Computed values

formula & space group & case & functional & calculated widest gap near the Fermi level [eV] & calculated gap between filled and empty levels [eV] \\
\hline
Li₂TaSbO₆ & No. 146 & substitutional Ti on the Ta site (TiTa), 1 out of 4 & r²SCAN & 3.471 & 0.000 \\
ScInGaN₃ & No. 156 & - & HSE06 & 2.918 & 2.918 \\